Calculated properties

Task: estimate the r2SCAN+rVV10 result for monoclinic Cs2MgZn2S4 (C2/m).
Answer: average QTAIM atomic volume of Cs 34.1 Å^3, average QTAIM atomic volume of Mg 6.2 Å^3, average QTAIM atomic volume of Zn 12.7 Å^3 and average QTAIM atomic volume of S 30.3 Å^3

Task: estimate the DFT-r2SCAN result for triclinic CuAl3Se5 (P1).
Answer: linear pressure coefficient of E_g 92.3 meV/GPa, computed volumetric deformation potential of the energy gap -4.20 eV, computed slope of the minimum direct gap vs. ln(V/V_0) -4.20 eV and bulk modulus 45.5 GPa

Q: What does r2SCAN+rVV10 give for rhombohedral Cs2RbK2CuSb2 (R-3m)?
A: The volume per atom is 38.2 Å³/atom.

Q: What does DFT-r2SCAN give for tetragonal BaZn6Ge2 (P4/mmm)?
A: The ε″ (interband, 0.5 eV) is 55, the ε″ (interband, 0.75 eV) is 45, the ε″ (interband, 1 eV) is 24, the ε″ (interband, 1.25 eV) is 27, the ε″ (interband, 1.5 eV) is 26 and the ε″ (interband, 2 eV) is 28.